[RPBE on r²SCAN geometries] uncovered W(100) substrate, one impact of a neutral 25 eV He atom, incident along the normal, on a line that passes 1.46 Å from W at the top and 1.59 Å from W at the top, slab at 0 K, at the moment of the greatest force on the projectile (remark: not checked against measurements; one trajectory, not a mean): relative potential energy (reference: substrate at rest, projectile far from the surface) = 21.54 eV
[r2SCAN meta-GGA] uncovered Pt(111) substrate, one impact of a neutral 4 eV Xe atom, incidence angle 45° from the surface normal, impact parameters 1.69 and 0.41 Å to two top-layer Pt atoms, slab at 0 K, at peak force on the projectile (remark: not checked against measurements; one trajectory, not a mean): relative potential energy (reference: substrate at rest, projectile far from the surface) = 1.38 eV